DFT results

gas-phase dissociative ionization e⁻ + α-terpinene → C10H15 (SMILES C[C](C)C1=CC=C(C)CC1) + H⁺ + 2 e⁻, parent molecule: 1-isopropyl-4-methyl-1,3-cyclohexadiene
functional: PBE0-D3(BJ)//ωB97X-D3(BJ)
thermodynamic threshold (T = 0 K): 16.67 eV